Simulation summary

With PET-OMAD-S (machine-learned potential), we obtain for Ag₄SnSb [P4/mmm, no. 123] a formation energy of 0.04 eV/atom.

Calculations on CsRb₂Au₃SbAs [R3m, no. 160] with OFR2 yield a formation energy of -0.51 eV/atom.

With HSE06, we obtain for Cs4H3Br [Pmmm] a formation energy of -0.60 eV/atom.

Calculations on As3Se2SCl3 [R3] with MACE-MPA-0+D3(BJ) (machine-learned potential) yield a formation energy of -0.45 eV/atom.

Calculations on InGa₂Al₃P₆ [C2, no. 5] with WC (remark: doubtful: it includes the strain energy of another functional's geometry) yield a formation energy of -0.46 eV/atom.

Calculations on TiMo5Al2 [P-4m2] with WC (remark: doubtful: it includes the strain energy of another functional's geometry) yield a formation energy of -0.26 eV/atom.

Calculations on NpCu2Ge2 [I4/mmm] with MACE-MPA-0 (machine-learned potential) yield a formation energy of -0.15 eV/atom.

Calculations on Ag₅Al₆ [C2/m, no. 12] with HSE06 (remark: doubtful: it includes the strain energy of another functional's geometry) yield a formation energy of -0.03 eV/atom.

With PET-OMat-S (machine-learned potential), we obtain for AgAsS [Pnma, no. 62] a formation energy of -0.08 eV/atom.

With HSE06, we obtain for Ta₂WMo₅N₈ [P3m1, no. 156] a formation energy of -0.48 eV/atom.

With r2SCAN, we obtain for a 2D form of Hf₂ZrS₄Se₂ [C2, no. 5] (1 layer) (remark: doubtful: it includes the strain energy of another functional's geometry) a formation energy of -1.72 eV/atom.

With PBEsol, we obtain for PbMn₂Cl₆ [P3̄1m, no. 162] a formation energy of -1.10 eV/atom.